Calculated properties

CaCu2SiS4 [I-42m, No. 121] was studied in PBEsol, where its formation energy from the elements equals -0.89 eV per atom.
Within RPA@r²SCAN, WRu2Si [P4/mmm] is found to have a formation energy from the elements of -0.31 eV per atom.
Within PBEsol, HfScP2 [I4_1/amd, No. 141] is found to have a formation energy from the elements of -1.48 eV per atom.
CuCsO [Cmcm, No. 63] was studied in PBEsol, where its formation energy from the elements equals -1.00 eV per atom.
RhSc2Mg3 [P4/mmm, No. 123] was studied in LDA, where its formation energy from the elements equals -0.36 eV per atom.
Pb3CdSSeTe2 [Cm, No. 8] was studied in rev-vdW-DF2 (remark: doubtful: it includes the strain energy of another functional's geometry), where its formation energy from the elements equals -0.45 eV per atom.
Within SevenNet-l3i5 (machine-learned potential), Nb5Zr2 [R-3m, No. 166] (remark: doubtful: it relaxed to a cell whose proportions differ from the given one's by over 8%) is found to have a formation energy from the elements of 0.07 eV per atom.
Ga2CdTe4 [R-3m, No. 166] was studied in LDA, where its formation energy from the elements equals -0.25 eV per atom.
Mg2Si2PSbAs2 [C2] was studied in r²SCAN+rVV10, where its formation energy from the elements equals -0.34 eV per atom.
Within r2SCAN, AgZn5Au2La4 [Fmm2, No. 42] is found to have a formation energy from the elements of -0.54 eV per atom.
NbAlO4 [I-4m2, No. 119] (initial symmetry I-4m2) was studied in r²SCAN+D3(BJ), where its formation energy from the elements equals -3.01 eV per atom.
Within r2SCAN, NbLaO4 [P2/c, No. 13] is found to have a formation energy from the elements of -3.42 eV per atom.
BiAlZn2O6 [R3, No. 146] was studied in MACE-MPA-0 (machine-learned potential), where its formation energy from the elements equals -1.72 eV per atom.
RbCsAg3AuSb2 [Cm] was studied in r2SCAN, where its formation energy from the elements equals -0.22 eV per atom.
Within r2SCAN, Pb4SSe2Te [Cmmm, No. 65] is found to have a formation energy from the elements of -0.63 eV per atom.
Sn4Cu2Ni [C2/m, No. 12] was studied in LDA (remark: doubtful: it includes the strain energy of another functional's geometry), where its formation energy from the elements equals -0.12 eV per atom.
Zn3Hg2MgS6 [P3m1, No. 156] was studied in r²SCAN+D3(BJ)-ATM, where its formation energy from the elements equals -0.85 eV per atom.
Within HSE06, MoVTi2Si4 [Pmm2, No. 25] (remark: doubtful: it includes the strain energy of another functional's geometry) is found to have a formation energy from the elements of -0.40 eV per atom.
Within PET-OMat-S (machine-learned potential), LuLaH4 [P4/nmm, No. 129] (2:2 superlattice) is found to have a formation energy from the elements of -0.65 eV per atom.
Within PBEsol, Au3Ta [Pmmn, No. 59] is found to have a formation energy from the elements of -0.07 eV per atom.
Within BEEF-vdW, RbKP2F8 [C2] is found to have a formation energy from the elements of -2.58 eV per atom.
CaY4 [I4/m] was studied in PET-OMAD-S (machine-learned potential), where its formation energy from the elements equals 0.08 eV per atom.
SnHfO [P3m1, No. 156] was studied in SCAN+rVV10, where its formation energy from the elements equals -1.70 eV per atom.
Ta2TiC2 [Immm, No. 71] was studied in r²SCAN+D3(BJ), where its formation energy from the elements equals -0.78 eV per atom.